- amorphous HfO<sub>2</sub> with 6.7 OH per nm², then with OH replaced by Cl at 1.7 per nm², recoil ejection of HfCl from the surface, single trajectory, E<sub>recoil</sub> = 13.71 eV, HfCl with its bridging ligands kicked collectively along the outward normal, 6 Hf–O + 1 Cl–Hf bonds to the surface, Hf depth 3.57 Å below the top atom, cell area 1.19 nm², 0 K, leaving fragment = kicked atoms + ligands still attached − any lost: r²SCAN molecular dynamics (remark: may be off, as the trajectory didn't conserve energy well; a learned potential made the glass) magnetic moment within the departing fragment's atomic spheres (at 14.8 fs) 0.00 μB, magnetic moment within the departing fragment's atomic spheres (at 32.8 fs) 0.00 μB, magnetic moment within the departing fragment's atomic spheres (at 53.8 fs) 0.00 μB, magnetic moment within the departing fragment's atomic spheres (at 80.8 fs) 0.00 μB, magnetic moment within the departing fragment's atomic spheres (at 112.3 fs) 0.00 μB, magnetic moment within the departing fragment's atomic spheres (at 148.3 fs) 0.00 μB